DFT results

cobalt metal (Fm-3m, no. 225), (111) cleavage by DFT (PBEsol) (remark: this method missed its lab check; leaves out plastic flow and lattice trapping) -> ideally brittle (Griffith) mode I toughness, minimised over crack front orientation 1.31 MPa m^0.5, maximum Griffith mode-I fracture toughness over crack-front directions 1.33 MPa m^0.5
breakdown of CCHCHC already adsorbed on iridium (211) into CHCHC* and adsorbed C by RPBE//rev-vdW-DF2 (remark: not checked against measurements) -> reaction energy E_rxn, non-interacting separate adsorbates -0.30 eV